First-principles data

We ran ωB97M-V//ωB97X-D3(BJ) on gaseous SbCl3(NMe3) (name: trichloro(trimethylamine)antimony) and found that its N 2p share of the orbital emptied by vertical ionization is 33 %, its Cl 3p share of the orbital emptied by vertical ionization is 24 %, its Sb 5s share of the orbital emptied by vertical ionization is 13 %, its Sb 5p share of the orbital emptied by vertical ionization is 13 %, its H 1s share of the orbital emptied by vertical ionization is 9 % and its root-mean-square radius of the orbital emptied by vertical ionization is 2.5 Å. We ran ωB97M-V//ωB97X-D3(BJ) on gaseous LaCl2(NiPr2) (name: dichloro(diisopropylamido)lanthanum) and found that its N 2p share of the orbital emptied by vertical ionization is 69 %, its H 1s share of the orbital emptied by vertical ionization is 9 %, its C 2p share of the orbital emptied by vertical ionization is 8 %, its La 5d share of the orbital emptied by vertical ionization is 6 % and its root-mean-square radius of the orbital emptied by vertical ionization is 1.7 Å.